Simulation summary

LaCu5PO in P4/nmm / r2SCAN+rVV10 / max. eigenvalue of the ωp tensor 4.50 eV / largest minus smallest principal plasma frequency 3.59 eV